Relaxed structures from a DFT study of an ordered monolayer of the alkene C14H28 (C-H* + R-CH=CH2 → C-CH2CH2R*, R = dodecyl) on diamond(111), with one H on each top C atom

They can include metastable forms, forms that only their symmetry keeps from distorting, and reference structures, such as a clean host or a free molecule. Many lattices were held, and may come from another functional. Learned potentials proposed many of the starting structures, and made any amorphous part.

A slab (70 C and 70 H atoms), relaxed in rev-vdW-DF2 with the first 21 atoms held:
140
Lattice="-8.8039 -2.1784 0 0 -4.3568 0 0 0 48" pbc="T T F"
H -7.546 -5.809 1
H -6.289 -3.631 1
H -3.773 -3.631 1
H -1.258 -3.631 1
H -5.031 -1.452 1
H -2.515 -1.452 1
H 0 -1.452 1
C -7.546 -5.809 2.101
C -6.289 -3.631 2.101
C -3.773 -3.631 2.101
C -1.258 -3.631 2.101
C -5.031 -1.452 2.101
C -2.515 -1.452 2.101
C 0 -1.452 2.101
C -7.546 -4.357 2.615
C -5.031 -4.357 2.615
C -2.515 -4.357 2.615
C -6.289 -2.178 2.615
C -3.773 -2.178 2.615
C -1.258 -2.178 2.615
C 0 0 2.615
C -7.546 -4.359 4.158
C -5.03 -4.356 4.162
C -2.516 -4.358 4.166
C -0.002 -4.356 4.156
C -6.286 -2.177 4.154
C -3.772 -2.179 4.164
C -1.258 -2.177 4.162
C -6.282 -5.084 4.674
C -3.78 -5.088 4.681
C -7.544 -2.905 4.657
C -5.032 -2.898 4.678
C -2.509 -2.908 4.68
C -0.007 -2.907 4.674
C -1.258 -0.721 4.682
C -6.289 -5.082 6.227
C -3.782 -5.088 6.235
C -7.542 -2.902 6.186
C -5.037 -2.9 6.232
C -2.512 -2.909 6.234
C -0.004 -2.906 6.225
C -1.256 -0.724 6.243
C -7.546 -5.812 6.68
C -8.785 -3.627 6.691
C -6.297 -3.626 6.699
C -3.775 -3.631 6.695
C -2.518 -1.458 6.715
C -1.265 -3.634 6.794
C -5.051 -1.452 6.792
H -7.538 -5.836 7.769
H -8.709 -3.607 7.79
H -6.323 -3.603 7.805
H -3.759 -3.629 7.787
H -2.519 -1.467 7.814
C -1.116 -3.576 8.37
C -4.978 -1.442 8.381
H -0.198 -4.127 8.613
H -0.867 -2.536 8.62
H -4.295 -4.987 8.652
H -4.438 -2.347 8.692
H -6.828 -4.858 9.191
C -6.117 -5.669 9.425
C -2.075 -3.976 9.508
H -3.008 -3.387 9.495
H -6.716 -2.241 9.5
H -2.366 -0.682 9.484
H -4.918 -4.412 10.697
C -5.511 -5.342 10.797
C -1.37 -3.693 10.84
H -0.958 -2.663 10.809
H -0.491 -4.361 10.944
H -4.786 -1.772 11.088
H -7.322 -4.444 11.568
C -6.535 -5.143 11.917
H -3.173 -3.191 11.904
H -7.051 -6.098 12.138
C -2.269 -3.81 12.068
H -2.63 -4.85 12.188
H -5.371 -3.641 12.936
H -1.087 -2.361 13.136
C -5.901 -4.58 13.191
C -1.578 -3.333 13.345
H -5.116 -5.274 13.553
H -0.761 -4.029 13.618
H -7.699 -3.64 13.939
H -3.375 -2.513 14.207
C -6.889 -4.293 14.322
C -2.527 -3.151 14.527
H -7.383 -5.232 14.638
H -2.973 -4.123 14.814
H -5.728 -2.694 15.2
H -1.359 -1.57 15.418
C -6.236 -3.622 15.531
C -1.857 -2.506 15.739
H -5.433 -4.276 15.926
H -1.047 -3.163 16.113
H -8.022 -2.639 16.256
H -3.643 -1.548 16.484
C -7.213 -3.283 16.656
C -2.828 -2.191 16.874
H -7.711 -4.207 17.007
H -3.32 -3.122 17.215
H -6.054 -1.655 17.49
H -1.66 -0.575 17.71
C -6.551 -2.58 17.842
C -2.164 -1.496 18.06
H -5.74 -3.222 18.241
H -1.36 -2.145 18.461
H -8.331 -5.947 18.577
H -3.941 -4.851 18.781
C -7.521 -2.236 18.972
C -3.138 -1.144 19.183
H -8.02 -3.16 19.324
H -3.645 -2.064 19.533
H -6.35 -4.972 19.803
H -1.96 -3.888 20.016
C -6.85 -5.895 20.155
C -2.47 -4.806 20.368
H -6.041 -2.186 20.547
H -1.668 -1.102 20.768
H -8.613 -4.886 20.906
H -4.234 -3.786 21.098
C -7.813 -5.549 21.292
C -3.44 -4.451 21.493
H -8.324 -2.112 21.634
H -3.959 -1.01 21.833
H -6.614 -3.96 22.13
H -2.245 -2.863 22.341
C -7.126 -4.875 22.48
C -2.763 -3.776 22.686
H -6.328 -5.54 22.86
H -1.971 -4.442 23.077
H -0.083 -1.676 23.269
H -4.534 -2.754 23.453
C -8.084 -4.526 23.618
C -3.734 -3.423 23.813
H -8.565 -5.431 24.024
H -4.219 -4.327 24.217
H -7.561 -4.021 24.446
H -3.221 -2.916 24.645

A slab (70 C and 70 H atoms), relaxed in rev-vdW-DF2 with the first 21 atoms held:
140
Lattice="-8.8039 -2.1784 0 0 -4.3568 0 0 0 48" pbc="T T F"
H -7.546 -5.809 1
H -6.289 -3.631 1
H -3.773 -3.631 1
H -1.258 -3.631 1
H -5.031 -1.452 1
H -2.515 -1.452 1
H 0 -1.452 1
C -7.546 -5.809 2.101
C -6.289 -3.631 2.101
C -3.773 -3.631 2.101
C -1.258 -3.631 2.101
C -5.031 -1.452 2.101
C -2.515 -1.452 2.101
C 0 -1.452 2.101
C -7.546 -4.357 2.615
C -5.031 -4.357 2.615
C -2.515 -4.357 2.615
C -6.289 -2.178 2.615
C -3.773 -2.178 2.615
C -1.258 -2.178 2.615
C 0 0 2.615
C -8.802 -6.533 4.158
C -7.547 -4.355 4.163
C -5.032 -4.358 4.162
C -2.517 -4.357 4.156
C -6.288 -2.179 4.162
C -3.773 -2.178 4.16
C -1.257 -2.18 4.162
C -8.799 -5.085 4.682
C -6.296 -5.087 4.677
C -3.772 -5.077 4.679
C -7.547 -2.897 4.679
C -5.024 -2.908 4.673
C -2.522 -2.908 4.673
C -1.256 -0.726 4.664
C -6.295 -5.085 6.226
C -3.77 -5.078 6.237
C -7.548 -2.899 6.235
C -5.025 -2.906 6.218
C -2.519 -2.906 6.221
C -0.001 -2.905 6.243
C -1.256 -0.725 6.2
C -6.285 -3.629 6.689
C -1.266 -3.633 6.696
C -5.034 -1.456 6.694
C -2.502 -1.457 6.693
C -0.006 -1.447 6.708
C -7.556 -5.808 6.797
C -3.772 -3.614 6.786
H -6.263 -3.623 7.785
H -1.294 -3.649 7.79
H -5.046 -1.491 7.784
H -2.447 -1.486 7.79
H -0.028 -1.422 7.815
C -7.445 -5.81 8.385
C -3.781 -3.739 8.365
H -2.938 -4.389 8.632
H -4.662 -4.347 8.606
H -6.759 -4.995 8.663
H -6.897 -2.36 8.683
H -0.443 -2.663 9.233
C -8.578 -5.697 9.427
H -0.416 -4.42 9.443
H -4.599 -1.947 9.398
C -3.781 -2.677 9.488
H -2.844 -2.093 9.523
C -7.977 -5.494 10.824
H -7.289 -4.623 10.79
H -4.85 -4.055 10.76
C -3.959 -3.399 10.83
H -3.102 -4.079 11.002
H -7.351 -2.01 11.1
H -0.908 -2.26 11.544
H -4.984 -1.791 11.845
C -0.229 -3.062 11.898
H -0.863 -3.963 12.024
C -4.136 -2.476 12.035
H -3.246 -1.829 12.155
H -7.779 -3.958 13.105
H -5.236 -3.945 13.17
C -8.451 -4.828 13.251
C -4.392 -3.246 13.329
H -7.813 -5.643 13.649
H -3.516 -3.885 13.556
H -1.38 -1.506 13.84
C -0.722 -2.287 14.273
H -5.581 -1.725 14.298
H -1.374 -3.165 14.451
C -4.705 -2.36 14.534
H -3.867 -1.661 14.714
H -8.306 -3.099 15.428
H -5.807 -3.878 15.606
C -0.172 -1.786 15.608
C -4.993 -3.156 15.806
H -8.343 -4.749 16.069
H -4.106 -3.768 16.064
H -1.905 -0.596 16.109
C -1.276 -1.377 16.583
H -6.25 -1.662 16.739
H -1.949 -2.24 16.759
C -5.374 -2.288 17.005
H -4.553 -1.578 17.223
H -0.066 -4.365 17.745
C -0.757 -0.856 17.922
H -6.539 -3.783 18.042
C -5.699 -3.096 18.26
H -2.475 -3.977 18.374
H -0.151 -1.643 18.414
H -4.838 -3.745 18.513
C -1.874 -4.768 18.866
H -2.57 -1.257 19.037
H -6.886 -5.914 19.217
C -6.048 -2.234 19.473
H -5.19 -1.574 19.71
H -0.666 -3.407 20.036
C -1.363 -4.252 20.21
H -7.295 -3.683 20.484
C -6.415 -3.05 20.712
H -3.072 -3.004 20.677
H -0.761 -0.686 20.699
H -5.592 -3.753 20.943
C -2.472 -3.801 21.16
H -3.171 -4.643 21.335
H -7.515 -5.837 21.725
C -6.706 -2.201 21.949
H -5.815 -1.589 22.187
H -1.231 -2.466 22.315
C -1.94 -3.295 22.501
H -8.007 -3.609 22.943
H -1.352 -4.098 22.983
H -3.626 -2.002 23.001
C -7.088 -3.036 23.171
H -6.303 -3.792 23.35
C -3.041 -2.823 23.449
H -3.744 -3.641 23.68
H -8.093 -5.818 24.307
H -2.626 -2.457 24.401
C -7.299 -2.213 24.441
H -6.377 -1.674 24.718
H -7.58 -2.854 25.292

A slab (70 C and 70 H atoms), relaxed in rev-vdW-DF2 with the first 21 atoms held:
140
Lattice="-8.8039 -2.1784 0 0 -4.3568 0 0 0 48" pbc="T T F"
H -7.546 -5.809 1
H -6.289 -3.631 1
H -3.773 -3.631 1
H -1.258 -3.631 1
H -5.031 -1.452 1
H -2.515 -1.452 1
H 0 -1.452 1
C -7.546 -5.809 2.101
C -6.289 -3.631 2.101
C -3.773 -3.631 2.101
C -1.258 -3.631 2.101
C -5.031 -1.452 2.101
C -2.515 -1.452 2.101
C 0 -1.452 2.101
C -7.546 -4.357 2.615
C -5.031 -4.357 2.615
C -2.515 -4.357 2.615
C -6.289 -2.178 2.615
C -3.773 -2.178 2.615
C -1.258 -2.178 2.615
C 0 0 2.615
C -7.549 -4.356 4.155
C -5.03 -4.356 4.154
C -2.514 -4.357 4.164
C 0 -4.356 4.165
C -6.289 -2.181 4.161
C -3.773 -2.177 4.16
C -1.258 -2.179 4.164
C -8.803 -5.076 4.679
C -6.292 -5.082 4.661
C -3.773 -5.076 4.677
C -7.552 -2.909 4.678
C -5.024 -2.909 4.671
C -2.522 -2.907 4.677
C -1.252 -0.731 4.682
C -8.8 -5.079 6.236
C -6.292 -5.081 6.197
C -3.778 -5.076 6.231
C -7.545 -2.909 6.232
C -5.026 -2.906 6.219
C -2.521 -2.904 6.228
C -1.253 -0.728 6.238
C -7.539 -5.815 6.701
C -6.28 -3.63 6.694
C -1.258 -3.626 6.694
C -5.046 -1.453 6.679
C -2.521 -1.453 6.709
C -8.79 -3.633 6.798
C -3.777 -3.618 6.788
H -7.513 -5.837 7.804
H -6.252 -3.622 7.791
H -1.261 -3.61 7.788
H -5.107 -1.466 7.769
H -2.541 -1.473 7.808
C -3.754 -3.748 8.373
C -0.093 -1.437 8.383
H -4.335 -4.645 8.597
H -0.928 -2.106 8.637
H -2.731 -4.028 8.669
H -0.462 -0.445 8.678
H -7.055 -4.671 9.063
H -5.205 -2.328 9.254
C -7.798 -3.948 9.426
C -4.216 -2.764 9.469
H -3.517 -1.92 9.597
H -7.226 -3.038 9.689
H -0.239 -3.234 10.397
H -5.042 -4.373 10.635
C -8.404 -4.559 10.697
C -4.37 -3.511 10.802
H -1.226 -0.967 11.025
H -3.399 -3.942 11.119
H -7.588 -4.995 11.305
H -5.808 -2.068 11.505
C -0.408 -1.448 11.597
C -4.959 -2.646 11.92
H -8.558 -2.809 11.954
H -4.218 -1.894 12.254
H -1.73 -2.938 12.431
H -6.186 -4.208 12.758
C -0.997 -2.193 12.795
C -5.47 -3.447 13.119
H -0.192 -2.78 13.283
H -2.447 -0.688 13.363
H -4.637 -4.015 13.577
H -6.944 -1.978 13.701
C -1.656 -1.298 13.841
C -6.153 -2.588 14.184
H -0.912 -0.578 14.23
H -3.017 -2.792 14.608
H -5.428 -1.864 14.601
H -7.52 -4.105 14.894
C -2.258 -2.089 15.001
C -6.778 -3.402 15.317
H -1.471 -2.724 15.456
H -3.659 -4.921 15.631
H -6.001 -4.035 15.788
H -8.224 -6.264 15.922
C -2.89 -1.219 16.086
C -7.449 -2.545 16.392
H -2.125 -0.538 16.506
H -4.285 -2.713 16.79
H -6.706 -1.846 16.821
H -0.038 -1.869 17.089
C -3.523 -2.031 17.215
C -8.084 -3.364 17.516
H -2.754 -2.688 17.667
H -4.93 -4.874 17.857
H -7.313 -4.017 17.971
H -0.694 -4.032 18.159
C -4.163 -1.177 18.308
C -8.728 -2.511 18.61
H -3.401 -4.855 18.738
H -7.968 -6.188 19.04
H -5.561 -2.678 18.994
H -1.326 -1.83 19.3
C -4.798 -2.002 19.426
C -0.558 -1.159 19.729
H -4.029 -2.666 19.869
H -6.21 -4.859 20.093
H -8.593 -4.005 20.167
H -1.96 -4.013 20.409
C -5.433 -5.516 20.532
C -1.185 -0.318 20.841
H -4.672 -4.836 20.959
H -6.81 -2.675 21.216
H -0.419 -4.001 21.269
H -2.569 -1.827 21.526
C -6.051 -1.998 21.65
C -1.802 -1.159 21.959
H -5.273 -2.656 22.079
H -7.466 -4.854 22.37
H -1.027 -1.825 22.38
H -3.214 -4.022 22.698
C -6.684 -5.524 22.766
C -2.422 -4.686 23.082
H -5.932 -4.891 23.267
H -7.148 -1.809 23.532
H -1.666 -4.047 23.57
H -2.87 -0.972 23.857

A slab (42 C and 14 H atoms), relaxed in rev-vdW-DF2 with the first 21 atoms held:
56
Lattice="-8.8039 -2.1784 0 0 -4.3568 0 0 0 48" pbc="T T F"
H -7.546 -5.809 1
H -6.289 -3.631 1
H -3.773 -3.631 1
H -1.258 -3.631 1
H -5.031 -1.452 1
H -2.515 -1.452 1
H 0 -1.452 1
C -7.546 -5.809 2.101
C -6.289 -3.631 2.101
C -3.773 -3.631 2.101
C -1.258 -3.631 2.101
C -5.031 -1.452 2.101
C -2.515 -1.452 2.101
C 0 -1.452 2.101
C -7.546 -4.357 2.615
C -5.031 -4.357 2.615
C -2.515 -4.357 2.615
C -6.289 -2.178 2.615
C -3.773 -2.178 2.615
C -1.258 -2.178 2.615
C 0 0 2.615
C -7.546 -4.357 4.16
C -5.031 -4.357 4.16
C -2.515 -4.357 4.16
C -6.289 -2.178 4.16
C -3.773 -2.178 4.16
C -1.258 -2.178 4.16
C 0 0 4.16
C -6.289 -5.083 4.675
C -3.773 -5.083 4.674
C -7.546 -2.905 4.674
C -5.031 -2.904 4.674
C -2.515 -2.905 4.674
C 0 -2.904 4.675
C -1.258 -0.726 4.674
C -6.289 -5.083 6.227
C -3.773 -5.083 6.227
C -7.546 -2.905 6.227
C -5.031 -2.905 6.227
C -2.516 -2.905 6.227
C 0 -2.905 6.228
C -1.258 -0.726 6.227
C -7.547 -5.81 6.716
C -6.289 -3.63 6.716
C -3.773 -3.631 6.716
C -1.258 -3.631 6.716
C -5.031 -1.452 6.716
C -2.515 -1.452 6.716
C 0 -1.452 6.716
H -7.547 -5.811 7.831
H -6.289 -3.629 7.831
H -3.773 -3.63 7.831
H -1.259 -3.631 7.831
H -5.031 -1.453 7.831
H -2.516 -1.453 7.831
H 0 -1.451 7.831

A slab (38 C and 36 H atoms), relaxed in rev-vdW-DF2 with the first 12 atoms held:
74
Lattice="2.5154 4.3568 0 -2.5154 4.3568 0 0 0 48" pbc="T T F"
H 0 2.905 1
H -1.258 5.083 1
H 1.258 5.083 1
H 0 7.261 1
C 0 2.905 2.101
C -1.258 5.083 2.101
C 1.258 5.083 2.101
C 0 7.261 2.101
C 0 0 2.615
C -1.258 2.178 2.615
C 1.258 2.178 2.615
C 0 4.357 2.615
C 0 0.002 4.157
C -0.002 4.356 4.155
C -1.257 6.534 4.157
C 1.257 6.535 4.168
C 0.007 1.451 4.678
C -1.26 3.637 4.677
C 1.256 3.631 4.663
C -0.006 5.803 4.678
C 0.006 1.453 6.232
C -1.263 3.634 6.232
C 1.256 3.631 6.2
C -0.003 5.801 6.232
C -0.003 2.913 6.697
C 1.266 5.082 6.698
C -0.008 7.256 6.695
C -1.262 5.074 6.795
H -0.002 2.951 7.799
H 1.304 5.065 7.802
H -0.037 7.258 7.787
C -1.204 5.165 8.384
H 0.822 1.748 8.674
H -0.153 5.331 8.665
H -1.346 3.109 9.197
C -1.695 4.131 9.422
H 2.229 4.082 9.459
H 1.219 2.292 10.729
C -1.163 4.48 10.821
H -0.055 4.461 10.788
H -0.203 1.508 11.435
C -1.61 5.824 11.396
H -1.458 3.677 11.523
H 1.39 3.873 12.738
H 0.08 6.003 12.725
C -1.025 6.067 12.789
C 1.108 3.047 13.419
H 0.006 3.107 13.525
H -1.33 5.244 13.465
H 0.35 7.564 14.667
C 1.765 3.267 14.781
H 1.653 5.431 14.766
C 1.398 4.593 15.444
H -1.023 6.791 15.458
H 0.299 4.643 15.58
H -1.847 4.755 16.657
H -0.55 2.609 16.803
C 2.084 4.802 16.793
C -0.801 1.763 17.473
H 1.831 3.96 17.466
H 0.616 6.163 17.612
H 0.99 1.914 18.676
C -0.108 1.958 18.821
H -0.208 4.12 18.856
H -0.357 1.108 19.485
C -0.468 3.269 19.516
H -1.566 3.324 19.655
H 1.319 3.404 20.725
C 0.222 3.445 20.869
H 0.101 5.625 20.953
H -0.029 2.588 21.519
C -0.158 4.748 21.57
H -1.244 4.788 21.758
H 0.354 4.855 22.539

A slab (38 C and 36 H atoms), relaxed in rev-vdW-DF2 with the first 12 atoms held:
74
Lattice="-5.0308 0 0 0 -4.3568 0 0 0 48" pbc="T T F"
H -3.773 -3.631 1
H -1.258 -3.631 1
H -2.515 -1.452 1
H 0 -1.452 1
C -3.773 -3.631 2.101
C -1.258 -3.631 2.101
C -2.515 -1.452 2.101
C 0 -1.452 2.101
C -3.773 -2.178 2.615
C -1.258 -2.178 2.615
C -2.515 0 2.615
C 0 0 2.615
C -5.028 -4.356 4.158
C -3.773 -2.178 4.165
C -1.257 -2.181 4.163
C -2.517 0 4.158
C -5.025 -2.908 4.68
C -2.521 -2.909 4.676
C -3.774 -0.72 4.682
C -1.255 -0.724 4.663
C -5.029 -2.906 6.237
C -2.518 -2.906 6.226
C -3.772 -0.721 6.245
C -1.256 -0.723 6.199
C -1.262 -3.631 6.702
C -2.501 -1.454 6.688
C -0.011 -1.454 6.706
C -3.769 -3.616 6.796
H -1.286 -3.635 7.808
H -2.431 -1.472 7.779
H -0.066 -1.474 7.809
C -3.785 -3.742 8.377
H -4.783 -4.113 8.645
H -3.116 -0.216 8.62
H -2.42 -2.313 9.349
C -3.444 -2.71 9.47
H -4.124 -1.843 9.469
H -0.327 -0.139 10.695
H -2.834 -4.256 10.863
C -3.494 -3.366 10.859
C -4.877 -3.767 11.377
H -0.506 -2.876 11.388
H -3.05 -2.661 11.589
H -1.6 -1.158 12.71
H -4.123 -0.896 12.751
C -4.794 -0.016 12.78
H -1.777 -3.911 13.431
C -1.104 -0.431 13.383
H -4.303 -3.646 13.457
H -2.809 -2.181 14.734
H -0.299 -1.926 14.726
C -0.967 -1.045 14.777
C -2.299 -1.458 15.402
H -0.46 -0.321 15.446
H -2.968 -0.578 15.46
H -1.474 -2.954 16.732
H -3.982 -3.222 16.774
C -2.146 -2.075 16.793
C -3.469 -2.494 17.434
H -4.141 -1.617 17.496
H -1.633 -1.351 17.457
H -0.101 -4.258 18.84
H -2.629 -3.984 18.76
C -3.299 -3.105 18.825
C -4.614 -3.518 19.483
H -0.257 -2.642 19.536
H -2.778 -2.378 19.479
H -3.76 -0.623 20.826
C -4.433 -4.105 20.884
H -1.247 -0.91 20.935
H -3.914 -3.364 21.521
C -0.718 -0.156 21.542
H -1.392 -3.647 21.652
H -0.557 -0.587 22.543

A slab (24 C and 8 H atoms), relaxed in rev-vdW-DF2 with the first 12 atoms held:
32
Lattice="-5.0308 0 0 0 -4.3568 0 0 0 48" pbc="T T F"
H -3.773 -3.631 1
H -1.258 -3.631 1
H -2.515 -1.452 1
H 0 -1.452 1
C -3.773 -3.631 2.101
C -1.258 -3.631 2.101
C -2.515 -1.452 2.101
C 0 -1.452 2.101
C -3.773 -2.178 2.615
C -1.258 -2.178 2.615
C -2.515 0 2.615
C 0 0 2.615
C -3.773 -2.178 4.161
C -1.258 -2.178 4.161
C -2.515 0 4.161
C 0 0 4.161
C -2.515 -2.904 4.675
C 0 -2.904 4.675
C -3.773 -0.726 4.675
C -1.258 -0.726 4.675
C -2.515 -2.904 6.227
C 0 -2.904 6.227
C -3.773 -0.726 6.228
C -1.258 -0.726 6.227
C -3.773 -3.63 6.716
C -1.258 -3.631 6.716
C -2.515 -1.452 6.716
C 0 -1.452 6.716
H -3.773 -3.63 7.831
H -1.258 -3.631 7.831
H -2.514 -1.453 7.831
H -0.001 -1.452 7.831

A slab (38 C and 36 H atoms), relaxed in rev-vdW-DF2 with the first 12 atoms held:
74
Lattice="2.5154 4.3568 0 -2.5154 4.3568 0 0 0 48" pbc="T T F"
H 0 2.905 1
H -1.258 5.083 1
H 1.258 5.083 1
H 0 7.261 1
C 0 2.905 2.101
C -1.258 5.083 2.101
C 1.258 5.083 2.101
C 0 7.261 2.101
C 0 0 2.615
C -1.258 2.178 2.615
C 1.258 2.178 2.615
C 0 4.357 2.615
C -0.001 0.002 4.156
C 1.258 2.178 4.17
C 0.002 4.356 4.158
C 1.257 6.533 4.157
C -0.007 1.45 4.679
C -1.259 3.63 4.662
C 1.261 3.638 4.679
C 0.005 5.803 4.679
C -0.005 1.454 6.236
C -1.259 3.63 6.198
C 1.263 3.638 6.233
C 0.003 5.803 6.235
C 0 2.914 6.695
C -1.265 5.077 6.696
C 0.006 7.255 6.7
C 1.263 5.09 6.799
H -0.019 2.947 7.787
H -1.291 5.042 7.797
H 0.041 7.24 7.806
C 1.214 5 8.392
H 1.54 3.986 8.669
H 0.157 5.017 8.702
H 0.465 1.754 9.135
C -0.586 1.56 9.405
H -1.072 2.554 9.467
H 2.42 4.291 10.746
C 1.959 5.298 10.808
H 0.931 5.139 11.191
H -1.293 6.407 11.291
C 0.254 1.806 11.774
H -0.257 2.78 11.915
H -1.5 4.543 12.989
C 0.543 1.178 13.136
H -0.139 6.64 13.38
H -0.403 0.988 13.68
C -1.046 6.414 13.975
H 0.981 3.037 14.151
H -0.127 4.84 15.144
C -0.616 5.819 15.315
H -1.302 2.608 15.424
H -1.505 5.608 15.94
C 0.342 6.74 16.071
H -0.156 7.714 16.246
H 1.339 5.21 17.235
C 0.836 6.182 17.404
H 0.143 2.99 17.466
C -0.72 2.772 18.125
H -0.03 5.962 18.059
H -1.224 3.745 18.288
H 0.295 1.262 19.297
C -0.213 2.233 19.462
H 1.607 3.403 19.523
H -1.075 2.01 20.12
C 0.742 3.185 20.18
H 0.238 4.159 20.34
H -0.764 6.036 21.353
C 1.246 2.649 21.52
H -1.956 3.834 21.604
H 0.381 2.429 22.172
C -0.318 7.966 22.231
H 1.698 4.567 22.453
H 0.047 7.549 23.183

A slab (24 C and 8 H atoms), relaxed in rev-vdW-DF2 with the first 12 atoms held:
32
Lattice="2.5154 4.3568 0 -2.5154 4.3568 0 0 0 48" pbc="T T F"
H 0 2.905 1
H -1.258 5.083 1
H 1.258 5.083 1
H 0 7.261 1
C 0 2.905 2.101
C -1.258 5.083 2.101
C 1.258 5.083 2.101
C 0 7.261 2.101
C 0 0 2.615
C -1.258 2.178 2.615
C 1.258 2.178 2.615
C 0 4.357 2.615
C 0 0 4.16
C -1.258 2.179 4.16
C 1.258 2.179 4.16
C 0 4.357 4.16
C 0 1.452 4.674
C -1.258 3.631 4.674
C 1.258 3.631 4.674
C 0 5.809 4.674
C 0 1.453 6.227
C -1.258 3.631 6.227
C 1.257 3.631 6.227
C 0 5.809 6.227
C 0 2.905 6.716
C -1.258 5.083 6.716
C 1.257 5.083 6.716
C 0 7.262 6.716
H 0 2.904 7.831
H -1.258 5.083 7.831
H 1.258 5.083 7.831
H 0 7.262 7.831

A slab (44 C and 38 H atoms), relaxed in rev-vdW-DF2 with the first 15 atoms held:
82
Lattice="-6.2885 2.1784 0 0 -4.3568 0 0 0 48" pbc="T T F"
H -1.258 -3.631 1
H -5.031 -1.452 1
H -2.515 -1.452 1
H 0 -1.452 1
H -3.773 0.726 1
C -1.258 -3.631 2.101
C -5.031 -1.452 2.101
C -2.515 -1.452 2.101
C 0 -1.452 2.101
C -3.773 0.726 2.101
C -3.773 -2.178 2.615
C -1.258 -2.178 2.615
C -5.031 0 2.615
C -2.515 0 2.615
C 0 0 2.615
C -3.771 -2.179 4.157
C -1.258 -2.178 4.167
C -5.034 -0.001 4.157
C -2.514 0 4.159
C -0.002 0 4.161
C -2.511 -2.909 4.678
C -0.005 -2.909 4.681
C -3.774 -0.724 4.662
C -1.257 -0.721 4.685
C -5.03 1.454 4.666
C -2.516 -2.907 6.235
C -0.001 -2.906 6.239
C -3.775 -0.723 6.199
C -1.259 -0.721 6.249
C -5.028 1.455 6.208
C -5.02 -1.451 6.699
C -2.531 -1.454 6.697
C -6.275 0.725 6.707
C -3.78 0.725 6.703
C -1.263 -3.615 6.797
H -2.6 -1.476 7.79
H -4.962 -1.445 7.81
H -6.214 0.703 7.806
H -3.815 0.716 7.816
C -1.243 -3.739 8.373
H -0.271 -4.183 8.613
H -1.971 -0.158 8.633
H -0.833 -1.793 9.362
C -1.468 -2.682 9.472
H -2.515 -2.325 9.477
H -5.658 -2.269 10.425
C -1.173 -3.287 10.854
H -5.357 -0.583 10.871
H -1.797 0.166 11.01
C -5.992 -1.462 11.107
H -1.491 -2.562 11.626
H -4.04 1.172 12.141
C -5.736 -1.905 12.547
H -3.608 -1.516 12.539
C -4.297 -2.341 12.812
H -0.132 -0.563 12.798
H -6.004 -1.08 13.237
H -2.386 0.278 13.88
C -4.05 -2.75 14.264
H -1.912 -2.416 14.254
C -2.622 -3.219 14.537
H -4.757 0.8 14.542
H -4.289 -1.897 14.929
H -0.742 -0.614 15.621
H -0.242 -3.316 15.987
C -2.386 0.744 15.995
H -3.108 -0.046 16.281
C -0.966 0.252 16.274
H -2.61 -2.748 16.649
H -5.399 0.659 17.378
H -4.881 -2.046 17.731
C -0.74 -0.139 17.733
H -1.471 -0.921 18.019
C -5.616 1.534 18.022
H -0.958 -3.627 18.384
H -3.746 -0.238 19.149
H -3.23 -2.936 19.522
C -5.395 1.151 19.486
H -6.13 0.374 19.771
C -3.979 0.648 19.764
H -5.613 -2.331 20.126
H -3.844 0.368 20.82

A slab (44 C and 38 H atoms), relaxed in rev-vdW-DF2 with the first 15 atoms held:
82
Lattice="-6.2885 2.1784 0 0 -4.3568 0 0 0 48" pbc="T T F"
H -1.258 -3.631 1
H -5.031 -1.452 1
H -2.515 -1.452 1
H 0 -1.452 1
H -3.773 0.726 1
C -1.258 -3.631 2.101
C -5.031 -1.452 2.101
C -2.515 -1.452 2.101
C 0 -1.452 2.101
C -3.773 0.726 2.101
C -3.773 -2.178 2.615
C -1.258 -2.178 2.615
C -5.031 0 2.615
C -2.515 0 2.615
C 0 0 2.615
C -3.771 -2.178 4.161
C -1.261 -2.178 4.159
C -5.028 -0.001 4.157
C -2.516 0.001 4.169
C -0.003 -0.001 4.156
C -2.516 -2.9 4.687
C -0.001 -2.904 4.661
C -3.768 -0.729 4.684
C -1.263 -0.731 4.681
C -5.031 1.453 4.662
C 0 -2.903 6.195
C -3.772 -0.729 6.247
C -1.255 -0.732 6.239
C -5.033 1.454 6.199
C -2.513 -2.903 6.254
C -1.242 -3.634 6.706
C -5.048 -1.454 6.693
C -6.276 0.723 6.693
C -3.788 0.731 6.712
C -2.501 -1.457 6.805
H -1.173 -3.634 7.803
H -5.131 -1.458 7.8
H -6.228 0.717 7.799
H -3.858 0.753 7.814
C -2.617 -1.383 8.38
H -3.623 -1.746 8.606
H -2.659 -0.317 8.641
H -1.706 -3.101 9.443
C -1.747 -2 9.497
H -0.701 -1.649 9.47
H -4.462 -1.541 10.399
C -2.334 -1.626 10.873
H -3.89 1.212 10.882
H -2.262 -0.53 11.018
C -3.785 -2.062 11.104
H -1.699 -2.075 11.661
H -0.078 -3.843 11.971
C -4.279 -1.778 12.521
H -5.862 1.102 12.551
C -5.74 -2.169 12.734
H -4.154 -0.699 12.739
H -3.642 -2.308 13.256
H -2.065 0.429 13.581
C -6.262 -1.823 14.128
H -1.54 -1.137 14.202
H -6.151 -0.734 14.299
C -1.429 -0.045 14.354
H -5.625 -2.31 14.892
H -4.047 0.402 15.219
C -1.948 0.329 15.742
H -3.511 -1.165 15.827
H -1.84 -2.935 15.89
C -3.402 -0.074 15.983
H -1.306 -0.14 16.512
H -6.012 0.391 16.886
C -3.906 0.293 17.378
H -3.793 -2.973 17.535
H -5.479 -1.192 17.455
C -5.359 -0.106 17.63
H -3.26 -0.187 18.139
H -1.676 -1.839 18.551
C -5.841 0.238 19.04
H -1.155 -3.417 19.17
H -5.709 1.322 19.214
C -1.011 -2.33 19.281
H -5.191 -0.269 19.778
H -1.35 -2.046 20.289
